Computed values

C₈H₁₄I₂N₂ in Cmce, No. 64 / r2SCAN+rVV10 / electron density of states mass: 12 m_e / effective density of conduction states at 300 K: 1.1e+21 per cm³ / distance to the next conduction band: 0.00 eV / hole mass: 1.6 m_e / hole density of states mass: 4.5 m_e / effective density of valence states at 300 K: 2.4e+20 per cm³
MnSb₂O₆Se in C2/c, No. 15 / r2SCAN+U / electron density of states mass: 1.7 m_e / effective density of conduction states at 300 K: 5.6e+19 per cm³ / distance to the next conduction band of its spin: 0.00 eV / hole mass: 15 m_e / hole density of states mass: 14 m_e / effective density of valence states at 300 K: 1.3e+21 per cm³
Ni₂BiSbO₆ in R3, No. 146 / r2SCAN+U / electron density of states mass: 3.0 m_e / effective density of conduction states at 300 K: 1.3e+20 per cm³ / distance to the next conduction band of its spin: 0.36 eV / distance to the conduction bottom of the other spin: 0.03 eV / hole mass: 4.2 m_e / hole density of states mass: 7.4 m_e
CaAs₂F₁₂ in P-4m2, No. 115 / r2SCAN+rVV10 / electron density of states mass: 0.83 m_e / effective density of conduction states at 300 K: 1.9e+19 per cm³ / distance to the next conduction band: 1.05 eV / hole mass: 6.1 m_e / hole density of states mass: 7.6 m_e / effective density of valence states at 300 K: 5.3e+20 per cm³
C19H12N2O2 in C2221 / r2SCAN+rVV10 / electron density of states mass: 5.2 m_e / effective density of conduction states at 300 K: 3e+20 per cm³ / distance to the next conduction band: 0.00 eV / hole mass: 5.0 m_e / hole density of states mass: 7.3 m_e / effective density of valence states at 300 K: 4.9e+20 per cm³
C₁₆H₁₅NO₅S in P-1, No. 2 / r2SCAN+rVV10 / electron density of states mass: 14 m_e / effective density of conduction states at 300 K: 1.3e+21 per cm³ / distance to the next conduction band: 0.03 eV / hole mass: 11 m_e / hole density of states mass: 9.3 m_e / effective density of valence states at 300 K: 7.1e+20 per cm³
CaZrP₂O₈ in Pnma, No. 62 / DFT-r2SCAN / electron density of states mass: 16 m_e / effective density of conduction states at 300 K: 1.6e+21 per cm³ / distance to the next conduction band: 0.00 eV / hole mass: 3.1 m_e / hole density of states mass: 5.3 m_e / effective density of valence states at 300 K: 3e+20 per cm³
BaCuO2Br in Cmcm / DFT-r2SCAN / electron density of states mass: 7.2 m_e / effective density of conduction states at 300 K: 4.8e+20 per cm³ / distance to the next conduction band: 0.00 eV / hole mass: 2.0 m_e / hole density of states mass: 2.2 m_e / effective density of valence states at 300 K: 8.4e+19 per cm³
Fr₂VOF₄·H₂O in C2/c, No. 15 / r2SCAN+U / electron density of states mass: 5.5 m_e / effective density of conduction states at 300 K: 3.2e+20 per cm³ / distance to the next conduction band of its spin: 0.01 eV / distance to the conduction bottom of the other spin: 0.76 eV / hole density of states mass: 23 m_e / effective density of valence states at 300 K: 2.8e+21 per cm³
LiCd₂Se₂O₇H in P2₁/c, No. 14 / DFT-r2SCAN / electron density of states mass: 2.1 m_e / effective density of conduction states at 300 K: 7.8e+19 per cm³ / distance to the next conduction band: 0.00 eV / hole mass: 6.0 m_e / hole density of states mass: 7.3 m_e / effective density of valence states at 300 K: 5e+20 per cm³
Al₂BiSbO₈ in Cmmm, No. 65 / DFT-r2SCAN / electron density of states mass: 0.26 m_e / effective density of conduction states at 300 K: 3.4e+18 per cm³ / distance to the next conduction band: 3.65 eV / hole mass: 1.5 m_e / hole density of states mass: 1.4 m_e / effective density of valence states at 300 K: 4.3e+19 per cm³
NiY₆Si₂S₁₄ in P3, No. 143 / DFT-r2SCAN / electron density of states mass: 4.3 m_e / effective density of conduction states at 300 K: 2.3e+20 per cm³ / distance to the next conduction band of its spin: 0.01 eV / distance to the conduction bottom of the other spin: 0.53 eV / hole mass: 4.4 m_e / hole density of states mass: 5.0 m_e
alpha-LaB₃O₆ / DFT-r2SCAN / electron density of states mass: 32 m_e / effective density of conduction states at 300 K: 4.5e+21 per cm³ / distance to the next conduction band: 0.00 eV / hole mass: 2.9 m_e / hole density of states mass: 6.2 m_e / effective density of valence states at 300 K: 3.9e+20 per cm³
Na₈As₂Se in C2/m, No. 12 / r2SCAN+rVV10 / electron density of states mass: 0.13 m_e / effective density of conduction states at 300 K: 1.2e+18 per cm³ / distance to the next conduction band: 1.87 eV / hole mass: 0.88 m_e / hole density of states mass: 1.9 m_e / effective density of valence states at 300 K: 6.5e+19 per cm³
BaHfF6 in R-3m / DFT-r2SCAN / electron density of states mass: 1.0 m_e / effective density of conduction states at 300 K: 2.7e+19 per cm³ / distance to the next conduction band: 0.35 eV / hole mass: 3.3 m_e / hole density of states mass: 4.3 m_e / effective density of valence states at 300 K: 2.2e+20 per cm³
TmSbO4 in P21/c / DFT-r2SCAN / electron density of states mass: 0.48 m_e / effective density of conduction states at 300 K: 8.5e+18 per cm³ / distance to the next conduction band: 1.63 eV / hole mass: 4.9 m_e / hole density of states mass: 6.6 m_e / effective density of valence states at 300 K: 4.3e+20 per cm³